HSE run on tetragonal PbTiO3 finished: theoretical energy gap = 3.30 eV
PW91 run on ordered ZrSi1.25Ge0.75 (#8) finished: cell volume per atom = 17.6 Å^3/atom
GGA-PBE run on PdNiSi2 (Pmn21), (100) surface, 8.5 Å film finished: E_vac − EF = 4.56 eV
PET-OMat-S (machine-learned potential) run on Ta3VNb2N6 (#157) finished: E_f = -1.13 eV atom⁻¹
GGA-PBEsol run on CoPtNi(010) slab (#44), film 5.4 angstroms in thickness finished: mean nearest-neighbour (NN) spacing = 2.479 angstrom, z_max − z_min of the slab's atomic positions = 3.592 angstrom, smallest interatomic separation = 2.459 angstrom
rev-vdW-DF2 run on WMoO6 (Pm) (remark: doubtful) finished: directionally averaged hole effective mass (harmonic mean) = 1.772 m_0
GFN1-xTB (tight binding) run on WMo2ReS8 (#44), N_{S} center (site 4 of 4), x_N = 6.25% (remark: doubtful: it relaxed to a cell whose proportions differ from the given one's by over 8%) finished: density of states within about 0.4 eV of the Fermi energy = 0.185 states/eV per atom
DFT-LDA run on ordered AlP0.5Sb0.5 (#115), Ge_{Sb} center, substituted fraction x = 1/8 (remark: doubtful: it includes the strain energy of another functional's geometry) finished: substitutional energy = 0.78 eV